Simulation summary

Task: estimate the DFT-r2SCAN result for a Zn atom (bonded to 4 O; 3.97 Å from the defect) at an O vacancy holding one H (charge -1; as H on metal; the missing O was bonded to 3 In; nearest metals In at 1.7 Å, In at 2.3 Å, In at 2.5 Å, In at 3.0 Å and In at 3.0 Å) in indium zinc oxide (amorphous, 2 In per 1 Zn) (remark: not checked against measurements; a learned potential made the glass; the structure isn't a minimum in HSE06; it may ionize in a larger cell; metals trap two of the electrons, and in HSE06 such forms are almost never as stable as charge +1; without the cell's charged background, about 0.2 eV higher per unit of positive charge; with the core hole its sign may differ).
Answer: initial-state zinc 1s core-electron binding energy minus its mean value in the film without defects -0.05 eV and defect-induced initial-state shift in the Zn 1s binding energy of the same atom 0.07 eV

Q: What does DFT-r2SCAN give for a Zn atom (bonded to 4 O; 2.64 Å from the defect) at an O vacancy holding two H (charge +2; as one H on metal and a hydroxyl; the missing O was bonded to 2 In and 1 Zn; nearest metals In at 1.8 Å, Zn at 2.5 Å, Zn at 2.7 Å, In at 2.8 Å and Zn at 3.2 Å) in amorphous In-Ga-Zn oxide (In:Ga:Zn = 2:1:2) (remark: not checked against measurements; a learned potential made the glass; the structure isn't a minimum in HSE06; includes a lasting rearrangement of the glass; without the cell's charged background, about 0.2 eV higher per unit of positive charge; with the core hole its sign may differ)?
A: The initial-state zinc 1s core-electron binding energy minus its mean value in the film without defects is 0.37 eV and the defect-induced initial-state shift in the Zn 1s binding energy of the same atom is 0.49 eV.

Task: estimate the DFT-r2SCAN result for a Zn atom (bonded to 4 O; 3.58 Å from the defect) at an O vacancy holding one H (charge +1; as H on metal; the missing O was bonded to 2 In and 2 Zn; nearest metals Zn at 1.9 Å, In at 2.3 Å, Zn at 2.6 Å, In at 2.7 Å and Zn at 3.1 Å) in amorphous In-Zn oxide (In:Zn = 1:2) (remark: not checked against measurements; a learned potential made the glass; without the cell's charged background, about 0.2 eV higher per unit of positive charge; with the core hole its sign may differ).
Answer: initial-state zinc 1s core-electron binding energy minus its mean value in the film without defects 0.09 eV and defect-induced initial-state shift in the Zn 1s binding energy of the same atom 0.11 eV

Task: estimate the DFT-r2SCAN result for a Zn atom (bonded to 4 O and 1 H; to 4 O without the defect; 1.94 Å from the defect) at an O vacancy with one H 3.1 Å away (charge -1; as H on metal; the missing O was bonded to 1 In, 2 Ga and 1 Zn; the metals nearest to the vacant site are Zn at 1.6 Å, In at 2.0 Å, Ga at 2.3 Å, In at 3.2 Å and Ga at 3.4 Å) in low-density amorphous InGaZnO4 (5.24 g/cm³) (remark: not checked against measurements; a learned potential made the glass; it may ionize in a larger cell; metals trap two of the electrons, and in HSE06 such forms are almost never as stable as charge +1; without the cell's charged background, about 0.2 eV higher per unit of positive charge; with the core hole its sign may differ).
Answer: initial-state zinc 1s core-electron binding energy minus its mean value in the film without defects -0.10 eV and defect-induced initial-state shift in the Zn 1s binding energy of the same atom -0.37 eV

Q: What does DFT-r2SCAN give for a Zn atom (bonded to 4 O; 2.55 Å from the defect) at interstitial H (charge -1; as a hydroxyl; nearest metals Zn at 2.4 Å, Ga at 2.5 Å, Zn at 2.6 Å, Ga at 2.6 Å and In at 3.1 Å) in amorphous oxide with a metal composition of In:Ga:Zn = 1:4:1 (remark: not checked against measurements; a learned potential made the glass; metals trap two of the electrons, and in HSE06 such forms are almost never as stable as charge +1; includes a lasting rearrangement of the glass; without the cell's charged background, about 0.2 eV higher per unit of positive charge; with the core hole its sign may differ)?
A: The initial-state zinc 1s core-electron binding energy minus its mean value in the film without defects is 0.24 eV and the defect-induced initial-state shift in the Zn 1s binding energy of the same atom is -0.09 eV.

Q: What does DFT-r2SCAN give for a Zn atom (bonded to 4 O; 2.60 Å from the defect) at interstitial H (charge -1; as H on metal; nearest metals Ga at 1.6 Å, Zn at 2.6 Å, Ga at 2.8 Å, Zn at 2.9 Å and In at 3.0 Å) in amorphous oxide with a metal composition of In:Ga:Zn = 1:2:1 (remark: not checked against measurements; a learned potential made the glass; usually not the lowest form at this charge; includes a lasting rearrangement of the glass; without the cell's charged background, about 0.2 eV higher per unit of positive charge; with the core hole its sign may differ)?
A: The initial-state zinc 1s core-electron binding energy minus its mean value in the film without defects is -0.29 eV and the defect-induced initial-state shift in the Zn 1s binding energy of the same atom is -0.08 eV.

Task: estimate the DFT-r2SCAN result for a Zn atom (bonded to 4 O; 2.54 Å from the defect) at interstitial H (charge -1; as a hydroxyl; nearest metals Ga at 2.5 Å, Zn at 2.5 Å, In at 3.0 Å, In at 3.0 Å and Ga at 3.0 Å) in amorphous oxide with a metal composition of In:Ga:Zn = 1:3:6 (remark: not checked against measurements; a learned potential made the glass; it may ionize in a larger cell; metals trap two of the electrons, and in HSE06 such forms are almost never as stable as charge +1; without the cell's charged background, about 0.2 eV higher per unit of positive charge; with the core hole its sign may differ).
Answer: initial-state zinc 1s core-electron binding energy minus its mean value in the film without defects 0.06 eV and defect-induced initial-state shift in the Zn 1s binding energy of the same atom -0.20 eV